Simulation summary

LaCoSi (P4/nmm); PBEsol (remark: the magnetic order is undecided); net magnetization 0.09 μB per atom
Cs3Cu4Se4 (C2/m); PBE; net magnetization 0.00 μB per atom
trigonal Bi2RhNi (#164); r2SCAN; net magnetization 0.00 μB per atom
monoclinic LuNa3Br6 (#5); r²SCAN+rVV10; net magnetization 0.00 μB per atom
Cu2Zn2S3 (P3m1); r2SCAN; net magnetization 0.00 μB per atom
YBi2O4F (P4/mmm); HSE06+D3; net magnetization 0.00 μB per atom
monoclinic Re4Li4O7SF16 (#6); r²SCAN+rVV10; net magnetization 0.00 μB per atom
triclinic ReBi2YO8 (#2); r2SCAN; net magnetization 0.00 μB per atom
hexagonal palladium silicide; r2SCAN; net magnetization 0.00 μB per atom
Ir3InB4 (P63/m); r2SCAN; net magnetization 0.00 μB per atom
orthorhombic OsRe (#51); PBE; net magnetization 0.00 μB per atom
monoclinic Sn2Tl2S5 (#15); r²SCAN+rVV10; net magnetization 0.00 μB per atom
cubic NbAg3Te4 (#215); r²SCAN+rVV10; net magnetization 0.00 μB per atom
trigonal Pt2Er3 (#164); r2SCAN (remark: 4f moments left out); net magnetization 0.00 μB per atom
CuBe2O2F (Cmc21); r2SCAN; net magnetization 0.00 μB per atom
R-niobium(V) oxide; r2SCAN; net magnetization 0.00 μB per atom